Computed values

When In6TeSSe4 in Cm, #8 is calculated with SevenNet-l3i5+D3(BJ) (machine-learned potential), the formation enthalpy is -0.47 eV atom⁻¹.